Computed values

1. ZrTaSTe3 (P3m1): r²SCAN+D3(BJ) volume per atom 26.6 Å³ per atom